{"compound": "Zr7N8", "space_group": "P-1", "system": "dilute In solute", "method": "DFT-r2SCAN", "solution energy of In on the Zr site [eV]": 1.94, "heat of solution of indium on the zirconium sublattice at the solubility limit [eV]": 1.94, "misfit volume of substitutional indium on the zirconium sublattice [Å3]": 1.7}